Simulation summary

Formula & Symmetry & Case & Theory & Remark & Result & observed \\
\hline
CdAlSiN$_{3}$ & P2$_{1}$, monoclinic & ε$_{biax}$ = +1.5% in the (100) plane & PBEsol & - & lowest optical-branch frequency at the BZ center (negative for an imaginary mode) 108.4 cm-1 & - \\
IrPdO$_{4}$ & Cmmm, orthorhombic & ε$_{biax}$ = +1.5% in the (001) plane & SevenNet-0 (machine-learned potential) & - & lowest optical-branch frequency at the BZ center (negative for an imaginary mode) 91.72 cm-1 & - \\
ordered CsCuClI$_{0.5}$Br$_{0.5}$ & Amm2, orthorhombic & under uniaxial strain of +4.5% in the [001] direction, other dimensions fixed & r2SCAN & - & lowest optical-branch frequency at the BZ center (negative for an imaginary mode) 35.48 cm-1 & - \\
ordered Zn$_{0.5}$Cd$_{0.5}$Cu$_{2}$O$_{3}$ & Pmm2, orthorhombic & - & r2SCAN & - & lowest optical-branch frequency at the BZ center (negative for an imaginary mode) 67.90 cm-1 & - \\
trigonal ScRbGeCl6 & No. 149 & (10-10) plane strained biaxially by -2.25%, remaining dimensions unchanged & HSE06 & - & lowest optical-branch frequency at the BZ center (negative for an imaginary mode) 12.14 cm-1 & - \\
IGZO & R3m, rhombohedral & under uniaxial strain of -4.5% in the [11$\bar{2}$0] direction, other dimensions fixed & r2SCAN & - & lowest optical-branch frequency at the BZ center (negative for an imaginary mode) 83.78 cm-1; orientationally averaged electronic relative permittivity ε$_{r}$,∞ 3.985; mean long-wavelength refractive index 1.996 & unstrained InGaZnO4 (phase not stated): electronic permittivity = 3.6 \\
ScZr2MgN & P4/mmm & +1.6% biaxial strain in the (001) plane & HSE06 & - & lowest optical-branch frequency at the BZ center (negative for an imaginary mode) 182.6 cm-1 & - \\
3R-WS2 & R3m & -2.4% uniaxial strain along [1-100] & GFN1-xTB (tight binding) & doubtful: it relaxed to a cell whose proportions differ from the given one's by over 8% & lowest optical-branch frequency at the BZ center (negative for an imaginary mode) 309.2 cm-1 & - \\